Computed values

missing O atom near the interface of La-doped HfO$_2$/SiO$_2$ on an Si(001) substrate, 4.8 Å into the amorphous HfO2 from interface 2, the first interface of SiO2 with HfO2, total charge 0, reaction: the O vacancy + H2 → 2 H on its cations; r²SCAN + harmonic transition-state theory (remark: one path at one site in one model; the reactants have a lower arrangement; only H's modes are counted; no tunnelling; not checked against measurements); ratio of forward rate constants for H and D, k$_f$(H)/k$_f$(D), at 125 °C 2.4; ratio of forward rate constants for H and D, k$_f$(H)/k$_f$(D), at 400 °C 2.1
hydroxylated hexagonal La2O3(0001), with 10.0 OH per nm², N atom (in C6H18N3Ta; bonded to 2 C and Ta; N-C 1.44 to 1.45 Å, N-Ta 2.04 Å) of the adsorbed product of the step O-H* + O-Ta(NMe2)4* → (O)2Ta(NMe2)3* + HNMe2 (earlier: Ta(NMe2)5 binds at O-H and loses NMe2 as HNMe2), coverage 0.83 per nm²; PBEsol ΔSCF on r²SCAN+rVV10 geometries (remark: its lab check passed, but had no case like this; one of several forms of this termination; the surface is metastable, as it has a lower form; the product may have lower forms; a little less sure, as it converged slowly); N 1s core-level binding energy (CLBE, from the surface's pre-adsorption vacuum level, aligned to one measured peak) 401.36 eV
anatase TiO$_2$ (space group I4$_1$/amd), vanadium incorporated on the titanium sublattice, net spin moment: 1 μB for charge +2, 0 μB for charge +1; DD-r²SCAN (remark: the same atoms are lower as another defect; such values missed their lab check); vertical optical emission energy, conduction band to defect, charge +2 before capture 1.63 eV
elementary step Ru(cyclo[CH$_2$CHCHCHCHCH])(C$_6$H$_6$)(ads) → Ru(C$_6$H$_6$)(ads) + cyclo[CH$_2$CHCHCHCHCH](ads) on the Ru(10$\bar{1}$5) surface; harmonic transition-state theory on r²SCAN+rVV10//rev-vdW-DF2 (remark: the same calculation in rev-vdW-DF2 missed its lab check on barriers; an adsorbate's ring lies on the surface, and has nearly left its metal); log10(k$_f$/s⁻¹) at 200 °C 7.1; log10(k$_f$/s⁻¹) at 300 °C 8.2; log10(k$_f$/s⁻¹) at 400 °C 8.9
perovskite cell of 8 CaTiO$_3$ units with co-substitution of 6 Ca by Ba and 6 Ti by Zr, one quasirandom arrangement, vanishing stress tensor, sp. gr. P1, pseudocubic directions labeled so that a ≤ b ≤ c; r²SCAN+rVV10 (remark: not checked against measurements; the perovskite cell's tilts and polarity may come from its cation order); max. cell-angle deviation from 90° 0.1 degrees
aqueous-phase attack of the OH⁻ ion that cleaves the Si–N bond of Si(NH$_2$)$_2$(OH)-NHSiH$_3$ (a cluster representing silicon nitride), 4 additional explicit water molecules, 1 M etchant, associative mechanism; ωB97M-V/C-PCM//B3LYP-D4 (remark: this method missed its lab check; the change with temperature is unreliable; ωB97M-V's Si-N barriers are far below those from measured etch rates); log10 of the per-bond transition state theory rate in s⁻¹ at 80 °C in 1 M etchant 2.4
the reaction Al(N(CH3)2)I* → AlI* + N(CH3)2* on Al/Cu-terminated η2-CuAl(001) (axes b < c < a); harmonic transition-state theory on RPBE//rev-vdW-DF2 (remark: a lower path, on which other bonds change too, may exist); log10(k$_f$/s⁻¹) at 200 °C 2.9; log10(k$_f$/s⁻¹) at 300 °C 4.8; log10(k$_f$/s⁻¹) at 400 °C 6.1; base-10 logarithm of the per-site reverse rate constant in s⁻¹ at 300 °C and unit coverages 8.7
splitting of adsorbed IrF into iridium and fluorine adatoms on the (111) face of iridium already covered with 16.5 silicon atoms per square nanometer, slab area 1.03 × 10⁻¹⁴ cm² per cell; RPBE//rev-vdW-DF2 (remark: the surface itself rearranges; the layer rearranges into a lower form than its reference; the layer has a lower arrangement that the search missed; counts from the reactant's rearranged layer; the top may be too high, as its layer is in a higher form than the reactant's; the layer is metastable); activation barrier relative to the adsorbed reactant 0.34 eV
wurtzite GaN, P$_\text{N}$-S$_\text{N}$, charge +1, C1 symmetry, local vibrational mode: the 3rd highest of 3, mainly a stretch of Ga-P, in a phonon gap; r²SCAN (remark: its lab check passed, but had no case like this); harmonic frequency 475 cm-1
parallel bilayer of GaSe-type AlSe in AbbA BccB stacking, site letters run upward through the stack, cations lowercase and anions uppercase; rev-vdW-DF2 with spin-orbit coupling (remark: not checked against measurements); VB maximum position w.r.t. the vacuum above the slab (at 0.21 of the Γ→K segment) -5.766 eV; VBM weight on layer 1 from the bottom 50 %; VBM weight on layer 2 from the bottom 50 %; E$_C$(M) − E$_{vac}$,top -4.123 eV; CBM weight on layer 1 from the bottom 46 %; CBM weight on layer 2 from the bottom 54 %
θ-TaN(0001), with a full layer of NH in the places of the next N, band of the N-H stretch of NH bonded to three Ta (12 modes per cell), computational cell 0.9 nm² in area; PBEsol (remark: an idealized termination); average length of the stretching bonds 1.022 angstrom
reactant complex of the gas-phase protolysis Ru(Me-amd)2(CO)2 + HN(CH3)2 → Ru(N(CH3)2)(Me-amd)(CO)2 + HMe-amd, singlet; HMe-amd: N,N'-dimethylacetamidine, Me-amd: N,N'-dimethylacetamidinate; PW6B95-D3(BJ)//ωB97X-D3(BJ) (remark: not checked against measurements); H$_{rel}$ (298 K, separated reactants as zero) -35.2 kJ mol⁻¹
Ge_2Si≡Ge• centre near the interface of SiO$_2$ on relaxed Si$_{0.25}$Ge$_{0.75}$(001), 0.5 Å into the Si0.25Ge0.75 from interface 2, total charge 0, reaction: Ge• + HCl → Ge-Cl + H; HSE06 (remark: one path at one site in one model; the released atom ends up bonded, not free; an end point may not be fully relaxed; the path dips below its start; the reactants have a lower arrangement; not checked against measurements); total-energy change from initial to final state -0.86 eV
a-In-Zn-O (cation ratio In:Zn = 2:1), O atom (bonded to 4 In; 3.50 Å from the defect) at interstitial H (charge -1; as a hydroxyl; nearest metals In at 2.4 Å, In at 2.5 Å, In at 2.6 Å, Zn at 2.6 Å and In at 2.9 Å); r²SCAN (remark: not checked against measurements; a learned potential made the glass; the structure isn't a minimum in HSE06; it may ionize in a larger cell; metals trap two of the electrons, and in HSE06 such forms are almost never as stable as charge +1; includes a lasting rearrangement of the glass; without the cell's charged background, about 0.2 eV higher per unit of positive charge; with the core hole its sign may differ); O 1s binding energy shift in the initial-state approximation, relative to the O mean in the pristine film 0.17 eV; initial-state O 1s core-level shift (CLS) from the same atom's binding energy in the pristine structure 0.15 eV
a-In-Zn-O (cation ratio In:Zn = 1:5), O atom (bonded to 4 Zn; 2.93 Å from the defect) at interstitial H (charge -1; as a hydroxyl; nearest metals Zn at 2.3 Å, Zn at 2.3 Å, Zn at 2.6 Å, In at 2.6 Å and In at 2.6 Å); r²SCAN (remark: not checked against measurements; a learned potential made the glass; metals trap two of the electrons, and in HSE06 such forms are almost never as stable as charge +1; without the cell's charged background, about 0.2 eV higher per unit of positive charge; with the core hole its sign may differ); O 1s binding energy shift in the initial-state approximation, relative to the O mean in the pristine film -0.24 eV; initial-state O 1s core-level shift (CLS) from the same atom's binding energy in the pristine structure -0.40 eV
clean GaP(110), reaction NH3(g) → NH2* + H* (dissociative adsorption; NH2 goes to the Ga atom and H to the P atom) at two bonded surface atoms (bare Ga and bare P), 1.25 nm² cell; RPBE//r²SCAN+rVV10 (remark: r2SCAN+rVV10 missed its lab check on barriers); energy barrier relative to the adsorbed reactants 1.91 eV; ΔE$_{TS}$ (vs. separated reactants) 1.08 eV; backward energy barrier 1.05 eV
interstitial In in amorphous Ta$_{50}$N$_{32}$O$_{18}$, atom relaxed after insertion at the largest voids, unweighted mean over sites; r²SCAN (remark: a learned potential made the glass); Bader charge of In at the saddle point of the lowest-barrier hop 0.99 e; QTAIM atomic volume of In at the saddle point of the hop with the smallest migration barrier 16.2 Å^3; local moment on the In atom at the top of the lowest migration barrier 0 μB; d$_{min}$(In–X), X = any atom, at the lowest-energy-barrier saddle point 2.09 angstrom
hydroxylated α-Al2O3(0001), with 15.3 bridging OH per nm², reaction Ni(CO)4 → Ni(CO)3* + CO (neutral ligand's displacement), 1.37 nm² cell; r²SCAN+rVV10; zero-point correction to E$_a$ from the adsorbed state -0.07 eV; ΔE$_{ZPE}$ of the TS with respect to the separated reactants -0.06 eV; ZPE contribution to the adsorption energy of the precursor state before reaction 0.02 eV; difference in zero-point energy between the separated products and the separated reactants (products minus reactants) -0.07 eV
surface reaction SiBrCl(ads) → SiCl(ads) + Br(ads) on ScSi(010) with mixed Sc/Si termination (c < a < b); r²SCAN+rVV10//rev-vdW-DF2 (remark: not checked against measurements; a bond is so stretched that an adsorbate may be little more than its pieces); reaction energy for separately adsorbed reactants and products -1.35 eV
an S vacancy with added Cl near the interface of amorphous HfO2 on monolayer WS2, 1.5 Å into the monolayer WS2 from interface 1; r²SCAN+rVV10 (remark: one site in one model; includes a wider rearrangement of the stack; not checked against measurements); binding energy E$_b$ referenced to an isolated Cl atom, positive for a bound state, with the defect charge unchanged at 0 3.10 eV
cubic GaAs, Mg$_\text{Ga}$-V$_\text{As}$, charge +1, spin 1/2, about C3v symmetry, nucleus: As with 4 Ga at 2.44 to 2.47 Å, 6.01 Å from the atom with the most spin, mean of 3 alike; PBEsol on HSE06 geometries (remark: this charge is never the stable one; not fully relaxed); Voronoi spin population of the atom 0.009 electrons
a-Ga-Zn-O (cation ratio Ga:Zn = 5:1), O atom (bonded to 3 Ga at 1.85 to 2.02 Å), sample 7, generated by quenching, no defect introduced; r²SCAN (remark: such values missed their lab check; a learned potential made the glass); ¹⁷O quadrupole coupling constant (C_Q) 6.63 MHz; η (EFG) 0.19
Fe6 cluster adsorbed on monolayer MoSe$_2$, no reaction with the surface; PBEsol (remark: the same calculation in r2SCAN+rVV10 missed its lab check; rests on an intact structure that is metastable against reacting with the surface; the flat form isn't level); total energy difference, heaped or upright configuration minus flat-lying configuration -1.79 eV
hydroxylated monoclinic ZrO2(-111), with 2.3 terminal OH, 2.3 bridging OH and 2.3 H2O per nm², reaction O-H* + Ti(NMe2)4 → O-Ti(NMe2)3* + HNMe2 (first ligand exchange), 1.33 nm² cell; transition-state theory on ωB97M-V//r²SCAN+rVV10 (remark: r2SCAN+rVV10 missed its lab check on barriers; a barrierless path may exist; a lower path may exist); log10 of the surface reaction rate constant in s⁻¹, starting from the adsorbed state, at 100 °C 10.5; log10 of the surface reaction rate constant in s⁻¹, starting from the adsorbed state, at 200 °C 11.0; log10 of the surface reaction rate constant in s⁻¹, starting from the adsorbed state, at 300 °C 11.2; log10 of the surface reaction rate constant in s⁻¹, starting from the adsorbed state, at 400 °C 11.4
Ni$_3$Si (space group Pm$\bar{3}$m), vacancy-mediated germanium diffusion, initial configuration Ge on Ni site plus V(Ni), ground-state pair has Ge shifted to the Si site; r²SCAN; QTAIM charge of Ge in the ground-state configuration 0.23 e; magnetic moment of Ge in the lowest-energy state 0 μB; relaxation volume in the lowest-energy state 1.2 Å^3; shortest Ge-Ni distance in the lowest-energy state 2.38 angstrom; shortest Ge-Si distance in the lowest-energy state 2.61 angstrom
amorphous HfO2 on amorphous InGaZn4O7, O atom (bonded to 3 Hf at 2.05 to 2.43 Å; 4.3 Å into the amorphous HfO2 from the interface) in a stack; PBEsol ΔSCF on HSE06 geometries (remark: atoms' shifts narrowly missed their lab check; one small model of the interface); ΔBE(O 1s) vs. the amorphous HfO$_2$ interior mean -0.33 eV; initial-state contribution to the O 1s core-level shift relative to the mean line inside the amorphous HfO$_2$ -0.21 eV; final-state (relaxation) component of the O 1s chemical shift referenced to the mean peak position inside the amorphous HfO$_2$ -0.12 eV
the third transition state in the aqueous cleavage of the Ge-O bond of Ge(GeH3)2(OH)-OGeH3 (a cluster model of germanium's native oxide) by H3PO4, 3 further explicit waters, etchant at 1 mol/L, associative path; at this point: Ge-O breaks and 2 H transfers; ωB97M-V/SMD//B3LYP-D4; Wiberg index of the scissile Ge–O bond to the leaving group 0.11; central Ge atomic charge (IAO) 0.87 e; partial charge on the leaving oxygen from intrinsic atomic orbital analysis -0.81 e
rearranged form of bare monoclinic HfO2(001), then modified (O replaced by 2 Cl: 2.8 per nm²), recoil ejection of Hf from the surface, kick along the outward normal to the Hf atom, which has 4 Hf-O and 2 Hf-Cl bonds to the surface and lies 3.39 Å below the highest atom, 1.06 nm² cell at 0 K; r²SCAN+rVV10 on r²SCAN geometries (remark: not checked against measurements); unrelaxed removal energy of neutral Hf (all atoms fixed) 24.15 eV
α-cristobalite SiO$_2$(101) with a surface chlorine density of 4.9 nm⁻², etch step (*O)3SiCl + HF(g) + HF(g) → (*O)2SiClF + *OH + HF(g) (HF breaking the Si-O back bond, with a second HF as the proton's relay), simulation box with 1.63 nm² in-plane area; rev-vdW-DF2//r²SCAN+rVV10 (remark: not checked against measurements; a better way to the gas may need less); desorption energy E$_{des}$ of the volatile product 0.16 eV
a single Mg adatom on Ge(100)-(2×1), with one H on each dimer atom; PBEsol (remark: the same calculation in r2SCAN+rVV10 missed its lab check on barriers); hopping barrier along the easiest diffusion direction 0.328 eV; E$_a$ for hopping along the second-fastest diffusion direction 0.381 eV
gaseous Nb(SH)2, name: bis(sulfanyl)niobium; G0W0@ωB97X-D3(BJ)//ωB97X-D3(BJ) (remark: not checked against measurements); E$_B$ of occupied level 7 (numbered from the HOMO, degenerate levels grouped) 10.4 eV; E$_B$ of occupied level 8 (numbered from the HOMO, degenerate levels grouped) 11.4 eV; E$_B$ of occupied level 9 (numbered from the HOMO, degenerate levels grouped) 11.7 eV; E$_B$ of occupied level 10 (numbered from the HOMO, degenerate levels grouped) 13.9 eV; E$_B$ of occupied level 11 (numbered from the HOMO, degenerate levels grouped) 21.9 eV; E$_B$ of occupied level 12 (numbered from the HOMO, degenerate levels grouped) 39.1 eV
a single W adatom on Nb(100); r²SCAN+rVV10 (remark: this method missed its lab check on barriers; the program warned about an electronic state); hopping barrier along the easiest diffusion direction 1.317 eV